Relaxed structures from a DFT study of Zn at the coincidence interface of Mo(110) with TiN(001)

They can include metastable forms and reference structures, such as a clean host or a free molecule. Learned potentials proposed many of the starting structures, and made any amorphous part.

A slab (Mo70N40Ti40Zn), relaxed in r2SCAN with the first 32 atoms held:
151
Lattice="8.1857 0 0 1.819 10.29 0 0 0 33.25" pbc="T T F"
N 4.089 0.005 12.863
N 6.086 2.062 12.922
N 3.911 8.238 12.922
N 8.182 0.005 13.041
Ti 6.168 0.064 13.035
Ti 4.034 2.011 12.991
Ti 6.02 4.098 13.034
Ti 3.977 6.202 13.034
Ti 5.963 8.289 12.991
Ti 3.829 10.236 13.035
N 2.019 2.01 13.082
Ti 8.172 2.113 13.133
N 4.009 4.092 13.115
N 8.086 4.113 13.121
Ti 1.993 4.152 13.093
Ti 8.005 6.148 13.093
N 1.911 6.187 13.121
N 5.988 6.208 13.115
Ti 1.825 8.187 13.133
N 7.979 8.29 13.082
Mo 4.084 3.924 15.32
Mo 5.913 6.376 15.32
Mo 2.296 1.404 15.428
Mo 7.701 8.896 15.428
Mo 7.676 1.217 15.636
Mo 5.024 1.285 15.592
Mo 6.889 3.854 15.612
Mo 3.108 6.446 15.612
Mo 4.973 9.015 15.592
Mo 2.321 9.083 15.636
Mo 1.295 3.851 15.683
Mo 8.702 6.449 15.683
N 2.043 0.005 6.498
N 6.137 0.004 6.498
N 4.044 2.066 6.505
N 8.139 2.066 6.509
N 1.953 4.123 6.532
N 6.046 4.124 6.523
N 3.953 6.176 6.524
N 8.046 6.177 6.532
N 1.86 8.233 6.509
N 5.955 8.233 6.505
Ti 4.09 0.005 6.668
Ti 8.183 0.005 6.69
Ti 1.998 2.067 6.702
Ti 6.091 2.069 6.685
Ti 3.999 4.125 6.712
Ti 8.092 4.125 6.714
Ti 1.907 6.175 6.714
Ti 6 6.175 6.712
Ti 3.907 8.23 6.685
Ti 8.001 8.232 6.702
Ti 2.039 0.004 8.713
N 4.09 0.005 8.676
Ti 6.141 0.005 8.713
N 8.183 0.005 8.716
N 1.997 2.064 8.735
Ti 4.042 2.065 8.722
N 6.092 2.065 8.7
Ti 8.141 2.064 8.722
Ti 1.953 4.12 8.746
Ti 6.045 4.125 8.738
N 8.092 4.122 8.746
N 1.906 6.178 8.746
Ti 3.954 6.175 8.739
Ti 8.046 6.179 8.746
Ti 1.858 8.236 8.722
N 3.906 8.235 8.7
Ti 5.956 8.234 8.722
N 8.001 8.235 8.735
N 3.998 4.122 8.751
N 6 6.178 8.751
Ti 4.09 0.005 10.83
Ti 6.103 2.059 10.843
Ti 3.896 8.24 10.843
N 2.039 0.005 10.871
N 6.141 0.005 10.872
Ti 8.183 0.005 10.861
Ti 1.99 2.057 10.879
N 4.042 2.064 10.872
N 8.142 2.062 10.904
N 1.951 4.12 10.932
Ti 3.995 4.117 10.907
N 6.047 4.124 10.903
Ti 8.098 4.113 10.884
Ti 1.9 6.186 10.884
N 3.951 6.175 10.903
Ti 6.003 6.183 10.908
N 8.047 6.18 10.931
N 1.857 8.238 10.904
N 5.956 8.236 10.872
Ti 8.009 8.243 10.879
Mo 4.089 0.003 17.674
Mo 3.177 2.602 17.725
Mo 5.882 2.58 17.714
Mo 4.997 5.149 17.71
Mo 4.116 7.716 17.71
Mo 6.82 7.695 17.73
Mo 1.367 0.043 17.778
Mo 0.461 2.551 17.788
Mo 2.3 5.142 17.77
Mo 7.695 5.157 17.769
Mo 9.538 7.746 17.788
Mo 8.631 10.252 17.774
Mo 2.292 1.284 19.97
Mo 4.999 1.292 19.966
Mo 7.712 1.291 19.983
Mo 1.357 3.86 19.975
Mo 4.096 3.862 19.971
Mo 6.817 3.868 19.966
Mo 3.182 6.436 19.976
Mo 5.897 6.441 19.971
Mo 8.645 6.435 19.986
Mo 2.289 9.003 19.983
Mo 5.003 9.006 19.978
Mo 7.709 9.009 19.973
Mo 1.354 0.003 22.202
Mo 0.459 2.573 22.199
Mo 3.175 2.575 22.196
Mo 5.899 2.567 22.193
Mo 7.721 5.144 22.202
Mo 2.285 5.16 22.211
Mo 5.002 5.152 22.205
Mo 4.097 7.724 22.22
Mo 6.824 7.715 22.201
Mo 9.539 7.724 22.217
Mo 5.899 10.278 22.211
Mo 8.639 10.285 22.201
Mo 5.017 1.317 24.396
Mo 7.723 1.291 24.417
Mo 1.363 3.862 24.438
Mo 4.092 3.868 24.436
Mo 6.822 3.866 24.432
Mo 5.891 6.447 24.449
Mo 8.643 6.434 24.424
Mo 2.29 8.993 24.445
Mo 4.981 8.976 24.418
Mo 2.299 1.267 24.46
Mo 3.18 6.437 24.466
Mo 7.704 9.027 24.453
Mo 3.16 2.613 26.54
Mo 5.88 2.574 26.545
Mo 2.241 5.09 26.523
Mo 5.01 5.078 26.526
Zn 4.148 0.021 26.62
Mo 1.263 0.12 26.555
Mo 0.459 2.526 26.558
Mo 7.688 5.15 26.574
Mo 6.984 7.637 26.573
Mo 9.424 7.753 26.579
Mo 8.739 10.254 26.572

A slab (Mo70N40Ti40Zn), relaxed in r2SCAN with the first 32 atoms held:
151
Lattice="8.1857 0 0 1.819 10.29 0 0 0 33.25" pbc="T T F"
N 4.089 0.005 12.863
N 6.086 2.062 12.922
N 3.911 8.238 12.922
N 8.182 0.005 13.041
Ti 6.168 0.064 13.035
Ti 4.034 2.011 12.991
Ti 6.02 4.098 13.034
Ti 3.977 6.202 13.034
Ti 5.963 8.289 12.991
Ti 3.829 10.236 13.035
N 2.019 2.01 13.082
Ti 8.172 2.113 13.133
N 4.009 4.092 13.115
N 8.086 4.113 13.121
Ti 1.993 4.152 13.093
Ti 8.005 6.148 13.093
N 1.911 6.187 13.121
N 5.988 6.208 13.115
Ti 1.825 8.187 13.133
N 7.979 8.29 13.082
Mo 4.084 3.924 15.32
Mo 5.913 6.376 15.32
Mo 2.296 1.404 15.428
Mo 7.701 8.896 15.428
Mo 7.676 1.217 15.636
Mo 5.024 1.285 15.592
Mo 6.889 3.854 15.612
Mo 3.108 6.446 15.612
Mo 4.973 9.015 15.592
Mo 2.321 9.083 15.636
Mo 1.295 3.851 15.683
Mo 8.702 6.449 15.683
N 2.042 0.005 6.499
N 6.136 0.005 6.499
N 4.043 2.067 6.505
N 8.138 2.067 6.509
N 1.952 4.123 6.532
N 6.045 4.124 6.524
N 3.952 6.176 6.524
N 8.045 6.177 6.532
N 1.859 8.233 6.509
N 5.954 8.233 6.505
Ti 4.089 0.005 6.67
Ti 8.182 0.005 6.69
Ti 1.997 2.068 6.703
Ti 6.091 2.07 6.686
Ti 3.998 4.125 6.713
Ti 8.091 4.125 6.714
Ti 1.906 6.175 6.714
Ti 5.999 6.176 6.713
Ti 3.906 8.23 6.686
Ti 8 8.232 6.703
Ti 2.038 0.005 8.714
N 4.089 0.005 8.677
Ti 6.14 0.005 8.713
N 8.182 0.005 8.716
N 1.997 2.065 8.736
Ti 4.042 2.066 8.723
N 6.092 2.065 8.701
Ti 8.14 2.064 8.722
Ti 1.952 4.121 8.746
Ti 6.044 4.125 8.739
N 8.092 4.122 8.747
N 1.906 6.178 8.747
Ti 3.953 6.175 8.739
Ti 8.045 6.179 8.746
Ti 1.857 8.236 8.722
N 3.905 8.235 8.701
Ti 5.955 8.234 8.723
N 8.001 8.235 8.736
N 3.998 4.122 8.752
N 6 6.178 8.752
Ti 4.089 0.005 10.83
Ti 6.102 2.06 10.843
Ti 3.895 8.24 10.843
N 2.038 0.005 10.872
N 6.14 0.005 10.872
Ti 8.182 0.005 10.862
Ti 1.989 2.057 10.879
N 4.042 2.064 10.872
N 8.141 2.062 10.905
N 1.95 4.12 10.932
Ti 3.994 4.117 10.908
N 6.047 4.125 10.903
Ti 8.098 4.114 10.885
Ti 1.9 6.186 10.885
N 3.951 6.176 10.903
Ti 6.003 6.183 10.908
N 8.047 6.18 10.932
N 1.856 8.238 10.905
N 5.956 8.236 10.872
Ti 8.008 8.243 10.879
Mo 4.089 0.005 17.675
Mo 3.177 2.6 17.727
Mo 5.88 2.58 17.711
Mo 4.999 5.15 17.71
Mo 4.118 7.719 17.711
Mo 6.821 7.699 17.727
Mo 1.367 0.044 17.778
Mo 0.46 2.551 17.789
Mo 2.303 5.143 17.768
Mo 7.694 5.156 17.768
Mo 9.537 7.748 17.789
Mo 8.631 10.255 17.778
Mo 2.296 1.281 19.977
Mo 4.996 1.293 19.976
Mo 7.708 1.289 19.985
Mo 1.357 3.856 19.977
Mo 4.1 3.861 19.972
Mo 6.818 3.865 19.973
Mo 3.18 6.434 19.973
Mo 5.898 6.438 19.972
Mo 8.641 6.442 19.977
Mo 2.29 9.01 19.985
Mo 5.002 9.005 19.976
Mo 7.702 9.017 19.977
Mo 1.355 0.01 22.208
Mo 4.09 0.004 22.239
Mo 0.471 2.575 22.203
Mo 3.177 2.587 22.209
Mo 5.891 2.562 22.202
Mo 4.999 5.149 22.196
Mo 7.721 5.139 22.192
Mo 2.277 5.16 22.192
Mo 4.107 7.736 22.202
Mo 6.822 7.712 22.209
Mo 9.528 7.723 22.203
Mo 8.643 10.289 22.208
Mo 7.703 1.305 24.433
Mo 5.023 1.354 24.427
Mo 1.349 3.859 24.428
Mo 4.114 3.865 24.445
Mo 6.84 3.873 24.386
Mo 3.16 6.425 24.387
Mo 5.885 6.433 24.446
Mo 8.651 6.439 24.428
Mo 4.976 8.944 24.427
Mo 2.296 8.993 24.434
Mo 2.296 1.265 24.464
Mo 7.703 9.033 24.464
Mo 0.466 2.578 26.536
Mo 3.065 2.59 26.549
Mo 6.934 7.708 26.549
Mo 9.533 7.719 26.535
Zn 4.09 0.004 26.584
Mo 1.225 0.109 26.574
Mo 2.318 5.112 26.564
Mo 7.682 5.187 26.564
Mo 8.773 10.189 26.574
Mo 5.423 4.019 26.762
Mo 4.58 6.275 26.763

A slab (Mo69N40Ti40Zn), relaxed in r2SCAN with the first 32 atoms held:
150
Lattice="8.1857 0 0 1.819 10.29 0 0 0 33.25" pbc="T T F"
N 4.089 0.005 12.863
N 6.086 2.062 12.922
N 3.911 8.238 12.922
N 8.182 0.005 13.041
Ti 6.168 0.064 13.035
Ti 4.034 2.011 12.991
Ti 6.02 4.098 13.034
Ti 3.977 6.202 13.034
Ti 5.963 8.289 12.991
Ti 3.829 10.236 13.035
N 2.019 2.01 13.082
Ti 8.172 2.113 13.133
N 4.009 4.092 13.115
N 8.086 4.113 13.121
Ti 1.993 4.152 13.093
Ti 8.005 6.148 13.093
N 1.911 6.187 13.121
N 5.988 6.208 13.115
Ti 1.825 8.187 13.133
N 7.979 8.29 13.082
Mo 4.084 3.924 15.32
Mo 5.913 6.376 15.32
Mo 2.296 1.404 15.428
Mo 7.701 8.896 15.428
Mo 7.676 1.217 15.636
Mo 5.024 1.285 15.592
Mo 6.889 3.854 15.612
Mo 3.108 6.446 15.612
Mo 4.973 9.015 15.592
Mo 2.321 9.083 15.636
Mo 1.295 3.851 15.683
Mo 8.702 6.449 15.683
N 2.042 0.005 6.499
N 6.136 0.005 6.499
N 4.043 2.067 6.505
N 8.138 2.067 6.509
N 1.952 4.123 6.532
N 6.045 4.124 6.524
N 3.952 6.176 6.524
N 8.045 6.177 6.532
N 1.859 8.233 6.509
N 5.954 8.233 6.506
Ti 4.089 0.005 6.67
Ti 8.182 0.005 6.69
Ti 1.997 2.068 6.703
Ti 6.091 2.069 6.686
Ti 3.998 4.125 6.713
Ti 8.091 4.125 6.714
Ti 1.906 6.175 6.714
Ti 5.999 6.175 6.713
Ti 3.906 8.23 6.686
Ti 8 8.232 6.703
Ti 2.038 0.004 8.713
N 4.089 0.005 8.677
Ti 6.14 0.005 8.713
N 8.182 0.005 8.716
N 1.997 2.065 8.735
Ti 4.042 2.066 8.723
N 6.092 2.065 8.701
Ti 8.14 2.064 8.722
Ti 1.952 4.121 8.746
Ti 6.044 4.125 8.739
N 8.091 4.122 8.747
N 1.906 6.178 8.747
Ti 3.953 6.175 8.739
Ti 8.045 6.179 8.746
Ti 1.857 8.236 8.722
N 3.905 8.235 8.701
Ti 5.955 8.234 8.723
N 8 8.235 8.736
N 3.998 4.122 8.752
N 5.999 6.178 8.752
Ti 4.089 0.005 10.83
Ti 6.102 2.06 10.843
Ti 3.895 8.24 10.843
N 2.038 0.005 10.872
N 6.14 0.005 10.872
Ti 8.182 0.005 10.861
Ti 1.989 2.057 10.878
N 4.042 2.064 10.872
N 8.141 2.062 10.905
N 1.95 4.12 10.932
Ti 3.994 4.117 10.909
N 6.047 4.125 10.903
Ti 8.098 4.114 10.885
Ti 1.9 6.186 10.884
N 3.951 6.176 10.903
Ti 6.003 6.183 10.908
N 8.047 6.18 10.932
N 1.856 8.238 10.905
N 5.956 8.236 10.872
Ti 8.008 8.243 10.878
Mo 4.089 0.001 17.676
Mo 3.175 2.597 17.729
Mo 5.877 2.579 17.707
Mo 4.997 5.149 17.711
Mo 4.116 7.718 17.713
Mo 6.819 7.698 17.729
Mo 1.367 0.04 17.774
Mo 0.458 2.549 17.792
Mo 2.301 5.141 17.767
Mo 7.691 5.155 17.765
Mo 9.535 7.746 17.792
Mo 8.63 10.252 17.777
Mo 2.293 1.275 19.974
Mo 4.996 1.287 19.981
Mo 7.708 1.289 19.976
Mo 1.353 3.856 19.977
Mo 4.099 3.854 19.968
Mo 6.813 3.863 19.973
Mo 3.181 6.429 19.975
Mo 5.896 6.436 19.976
Mo 8.638 6.439 19.972
Mo 2.286 9.006 19.988
Mo 5 9.001 19.978
Mo 7.702 9.011 19.981
Mo 1.357 0.005 22.216
Mo 4.08 0.005 22.246
Mo 0.462 2.567 22.189
Mo 3.172 2.578 22.207
Mo 5.883 2.552 22.21
Mo 4.996 5.144 22.189
Mo 7.712 5.138 22.191
Mo 2.268 5.155 22.188
Mo 4.117 7.741 22.212
Mo 6.823 7.706 22.206
Mo 9.538 7.712 22.201
Mo 8.643 10.284 22.205
Mo 7.696 1.315 24.429
Mo 4.096 3.83 24.429
Mo 1.336 3.859 24.403
Mo 6.83 3.858 24.375
Mo 3.16 6.419 24.374
Mo 2.315 8.978 24.43
Mo 7.727 9.044 24.395
Mo 2.267 1.255 24.465
Mo 4.98 1.324 24.462
Mo 5.843 6.418 24.461
Mo 8.628 6.459 24.456
Mo 5.051 8.963 24.482
Mo 2.998 2.63 26.537
Mo 8.64 2.637 26.532
Mo 2.371 5.126 26.545
Mo 7.701 5.182 26.532
Mo 1.461 7.679 26.483
Mo 8.771 10.187 26.512
Mo 1.122 0.07 26.565
Zn 6.911 7.827 26.589
Mo 5.423 4.093 26.733
Mo 4.616 6.334 26.749

A slab (Mo70N40Ti40Zn), relaxed in r2SCAN with the first 32 atoms held:
151
Lattice="8.1857 0 0 1.819 10.29 0 0 0 33.25" pbc="T T F"
N 4.089 0.005 12.863
N 6.086 2.062 12.922
N 3.911 8.238 12.922
N 8.182 0.005 13.041
Ti 6.168 0.064 13.035
Ti 4.034 2.011 12.991
Ti 6.02 4.098 13.034
Ti 3.977 6.202 13.034
Ti 5.963 8.289 12.991
Ti 3.829 10.236 13.035
N 2.019 2.01 13.082
Ti 8.172 2.113 13.133
N 4.009 4.092 13.115
N 8.086 4.113 13.121
Ti 1.993 4.152 13.093
Ti 8.005 6.148 13.093
N 1.911 6.187 13.121
N 5.988 6.208 13.115
Ti 1.825 8.187 13.133
N 7.979 8.29 13.082
Mo 4.084 3.924 15.32
Mo 5.913 6.376 15.32
Mo 2.296 1.404 15.428
Mo 7.701 8.896 15.428
Mo 7.676 1.217 15.636
Mo 5.024 1.285 15.592
Mo 6.889 3.854 15.612
Mo 3.108 6.446 15.612
Mo 4.973 9.015 15.592
Mo 2.321 9.083 15.636
Mo 1.295 3.851 15.683
Mo 8.702 6.449 15.683
Zn 5.928 10.281 3.677
N 2.037 0.006 6.507
N 6.142 0.004 6.507
N 4.043 2.073 6.512
N 8.138 2.067 6.509
N 1.952 4.124 6.533
N 6.045 4.124 6.525
N 3.952 6.176 6.525
N 8.045 6.176 6.533
N 1.86 8.233 6.509
N 5.955 8.227 6.512
Ti 4.089 0.005 6.641
Ti 8.182 0.005 6.693
Ti 1.996 2.069 6.702
Ti 6.092 2.07 6.684
Ti 3.998 4.125 6.714
Ti 8.091 4.125 6.714
Ti 1.907 6.175 6.714
Ti 5.999 6.175 6.714
Ti 3.906 8.23 6.684
Ti 8.001 8.231 6.702
Ti 2.043 0.005 8.711
N 4.089 0.005 8.674
Ti 6.135 0.005 8.71
N 8.182 0.005 8.717
N 1.997 2.065 8.734
Ti 4.042 2.062 8.719
N 6.092 2.064 8.7
Ti 8.14 2.063 8.722
Ti 1.953 4.121 8.747
Ti 6.044 4.123 8.74
N 8.091 4.122 8.747
N 1.906 6.178 8.747
Ti 3.953 6.177 8.74
Ti 8.044 6.179 8.747
Ti 1.858 8.237 8.722
N 3.905 8.236 8.7
Ti 5.955 8.238 8.719
N 8.001 8.235 8.734
N 3.998 4.122 8.752
N 6 6.178 8.752
Ti 4.089 0.005 10.833
Ti 6.102 2.059 10.843
Ti 3.896 8.241 10.843
N 2.038 0.005 10.872
N 6.14 0.005 10.872
Ti 8.182 0.005 10.862
Ti 1.989 2.057 10.88
N 4.041 2.064 10.872
N 8.141 2.062 10.904
N 1.95 4.12 10.932
Ti 3.995 4.117 10.909
N 6.047 4.125 10.903
Ti 8.098 4.113 10.885
Ti 1.9 6.187 10.884
N 3.951 6.176 10.903
Ti 6.003 6.183 10.909
N 8.047 6.18 10.932
N 1.856 8.238 10.904
N 5.956 8.236 10.872
Ti 8.008 8.243 10.88
Mo 4.09 0.003 17.677
Mo 3.177 2.598 17.727
Mo 5.88 2.578 17.712
Mo 4.999 5.148 17.71
Mo 4.119 7.719 17.711
Mo 6.821 7.699 17.727
Mo 1.367 0.043 17.779
Mo 0.46 2.55 17.789
Mo 2.304 5.142 17.767
Mo 7.694 5.155 17.767
Mo 9.538 7.747 17.789
Mo 8.631 10.254 17.778
Mo 2.295 1.278 19.977
Mo 4.995 1.291 19.978
Mo 7.708 1.286 19.986
Mo 1.358 3.853 19.975
Mo 4.103 3.856 19.971
Mo 6.818 3.862 19.973
Mo 3.181 6.432 19.973
Mo 5.896 6.437 19.971
Mo 8.641 6.44 19.975
Mo 2.291 9.007 19.986
Mo 5.004 9.003 19.978
Mo 7.704 9.016 19.977
Mo 1.356 0.006 22.209
Mo 0.463 2.573 22.199
Mo 3.176 2.58 22.21
Mo 5.885 2.552 22.211
Mo 5 5.146 22.195
Mo 7.72 5.134 22.184
Mo 2.279 5.157 22.184
Mo 4.115 7.739 22.211
Mo 6.823 7.711 22.21
Mo 9.537 7.718 22.199
Mo 8.643 10.285 22.209
Mo 4.09 0.001 22.25
Mo 2.284 1.266 24.448
Mo 7.694 1.308 24.428
Mo 1.341 3.861 24.418
Mo 4.107 3.851 24.437
Mo 6.826 3.87 24.383
Mo 3.174 6.419 24.383
Mo 5.893 6.439 24.436
Mo 8.659 6.428 24.418
Mo 2.306 8.981 24.428
Mo 7.716 9.023 24.448
Mo 4.993 1.308 24.472
Mo 5.007 8.982 24.473
Mo 3.044 2.572 26.51
Mo 8.611 2.608 26.515
Mo 1.39 7.679 26.515
Mo 6.954 7.717 26.508
Mo 1.168 0.101 26.577
Mo 2.333 5.083 26.56
Mo 7.666 5.205 26.559
Mo 8.834 10.185 26.578
Mo 5.409 4.009 26.749
Mo 4.59 6.278 26.749

A slab (Mo70N40Ti40Zn), relaxed in r2SCAN with the first 32 atoms held:
151
Lattice="8.1857 0 0 1.819 10.29 0 0 0 33.25" pbc="T T F"
N 4.089 0.005 12.863
N 6.086 2.062 12.922
N 3.911 8.238 12.922
N 8.182 0.005 13.041
Ti 6.168 0.064 13.035
Ti 4.034 2.011 12.991
Ti 6.02 4.098 13.034
Ti 3.977 6.202 13.034
Ti 5.963 8.289 12.991
Ti 3.829 10.236 13.035
N 2.019 2.01 13.082
Ti 8.172 2.113 13.133
N 4.009 4.092 13.115
N 8.086 4.113 13.121
Ti 1.993 4.152 13.093
Ti 8.005 6.148 13.093
N 1.911 6.187 13.121
N 5.988 6.208 13.115
Ti 1.825 8.187 13.133
N 7.979 8.29 13.082
Mo 4.084 3.924 15.32
Mo 5.913 6.376 15.32
Mo 2.296 1.404 15.428
Mo 7.701 8.896 15.428
Mo 7.676 1.217 15.636
Mo 5.024 1.285 15.592
Mo 6.889 3.854 15.612
Mo 3.108 6.446 15.612
Mo 4.973 9.015 15.592
Mo 2.321 9.083 15.636
Mo 1.295 3.851 15.683
Mo 8.702 6.449 15.683
Zn 3.979 4.169 3.737
N 2.042 0.005 6.5
N 6.136 0.004 6.499
N 4.044 2.06 6.513
N 8.138 2.067 6.508
N 1.946 4.124 6.541
N 6.051 4.123 6.533
N 3.951 6.183 6.532
N 8.045 6.177 6.531
N 1.859 8.235 6.51
N 5.953 8.233 6.506
Ti 4.089 0.004 6.671
Ti 8.182 0.005 6.69
Ti 1.997 2.068 6.701
Ti 6.092 2.068 6.684
Ti 3.998 4.125 6.68
Ti 8.091 4.125 6.717
Ti 1.905 6.176 6.713
Ti 5.999 6.176 6.71
Ti 3.906 8.232 6.687
Ti 8 8.232 6.703
Ti 2.039 0.006 8.714
N 4.089 0.005 8.678
Ti 6.139 0.006 8.714
N 8.182 0.005 8.716
N 1.997 2.065 8.734
Ti 4.042 2.069 8.72
N 6.092 2.065 8.7
Ti 8.14 2.065 8.723
Ti 1.956 4.121 8.743
N 3.998 4.122 8.746
Ti 6.04 4.125 8.736
N 8.091 4.122 8.748
N 1.905 6.178 8.746
Ti 3.953 6.172 8.736
N 5.999 6.178 8.75
Ti 8.045 6.178 8.747
Ti 1.858 8.236 8.722
N 3.905 8.235 8.702
Ti 5.955 8.233 8.723
N 8 8.235 8.735
Ti 4.089 0.006 10.83
Ti 6.102 2.061 10.843
Ti 3.895 8.24 10.844
N 2.038 0.005 10.872
N 6.14 0.005 10.872
Ti 8.182 0.005 10.861
Ti 1.99 2.058 10.88
N 4.041 2.064 10.872
N 8.141 2.063 10.904
N 1.95 4.12 10.932
Ti 3.994 4.117 10.918
N 6.047 4.125 10.903
Ti 8.098 4.114 10.885
Ti 1.9 6.186 10.885
N 3.951 6.176 10.903
Ti 6.002 6.182 10.909
N 8.047 6.18 10.932
N 1.856 8.238 10.904
N 5.956 8.236 10.872
Ti 8.008 8.243 10.879
Mo 4.089 0.005 17.676
Mo 3.177 2.599 17.727
Mo 5.879 2.58 17.712
Mo 4.998 5.15 17.71
Mo 4.118 7.72 17.711
Mo 6.82 7.7 17.727
Mo 1.367 0.045 17.778
Mo 0.459 2.551 17.789
Mo 2.304 5.143 17.767
Mo 7.693 5.157 17.767
Mo 9.537 7.749 17.789
Mo 8.63 10.255 17.778
Mo 2.294 1.281 19.977
Mo 4.994 1.294 19.978
Mo 7.707 1.29 19.986
Mo 1.357 3.856 19.975
Mo 4.101 3.859 19.971
Mo 6.817 3.865 19.973
Mo 3.18 6.435 19.973
Mo 5.895 6.441 19.971
Mo 8.64 6.443 19.975
Mo 2.29 9.01 19.986
Mo 5.003 9.006 19.978
Mo 7.703 9.019 19.977
Mo 1.355 0.01 22.209
Mo 4.089 0.005 22.25
Mo 6.823 0 22.209
Mo 0.462 2.577 22.198
Mo 3.175 2.584 22.21
Mo 5.883 2.556 22.211
Mo 4.998 5.15 22.195
Mo 7.719 5.138 22.184
Mo 2.278 5.161 22.184
Mo 4.114 7.744 22.211
Mo 6.822 7.715 22.21
Mo 9.535 7.723 22.199
Mo 2.282 1.272 24.448
Mo 7.692 1.313 24.428
Mo 1.339 3.866 24.418
Mo 4.105 3.856 24.436
Mo 6.825 3.875 24.383
Mo 3.172 6.424 24.383
Mo 5.891 6.444 24.437
Mo 8.658 6.434 24.418
Mo 2.305 8.986 24.428
Mo 7.715 9.028 24.448
Mo 4.991 1.313 24.472
Mo 5.005 8.987 24.472
Mo 3.044 2.577 26.509
Mo 8.609 2.615 26.515
Mo 1.387 7.685 26.515
Mo 6.954 7.723 26.509
Mo 1.165 0.108 26.578
Mo 2.332 5.089 26.559
Mo 7.664 5.211 26.559
Mo 8.831 10.192 26.578
Mo 5.408 4.015 26.749
Mo 4.589 6.284 26.749
